Calculated properties

At the r2SCAN meta-GGA level, SrCaO2 (#164) (ordered, space group P-3m1, 12% unlike pairs) shows an energy relative to the P-3m1 order with 25% unlike pairs of 0.546 meV/atom.
At the DFT (PBEsol) level, RbTlAg2Te2 (#51) (ordered, space group P2/m, 50% unlike pairs) (remark: doubtful: a label or description may not fit the structure that was computed) shows an energy relative to the P-3m1 order with 25% unlike pairs of 17.69 meV/atom.
At the DFT (PBEsol) level, RbAg2TlSe2 (#164) (ordered, space group P-3m1, 62% unlike pairs) shows an energy relative to the P-3m1 order with 25% unlike pairs of 12.22 meV/atom.
At the HSE06 hybrid DFT level, Zr2PdAuGa2 (#164) (ordered, space group P-3m1, 38% unlike pairs) (remark: doubtful: it includes the strain energy of another functional's geometry) shows an energy relative to the P-3m1 order with 25% unlike pairs of -3.443 meV/atom.